DFT results

## monoclinic ordered SiSe₁.₅S₀.₅ (space group C2)
DFT (PBEsol) results
calculated band gap: 2.31 eV

## tetragonal SnMnNa₂Se₄ (space group I4̄)
HSE12 results
calculated band gap: 2.52 eV

## monoclinic P₂S (space group P2₁/m)
HSE06+D3(BJ) results
calculated band gap: 0.87 eV

## tetragonal YLiS₂ (space group I4̄2d)
DFT (PBEsol) results
calculated band gap: 2.83 eV